Simulation summary

compound, symmetry, theory, field gradient Vzz (Rb) [×10²¹ V/m²], field gradient's asymmetry (Rb), quadrupole coupling size (Rb) [MHz], highest NQR line (Rb) [MHz], field gradient Vzz (K) [×10²¹ V/m²], field gradient's asymmetry (K)
Rb2KMnH6, Fm-3m, r2SCAN, -1.20, 0.00, 3.86, 1.93, 0.24, 0.00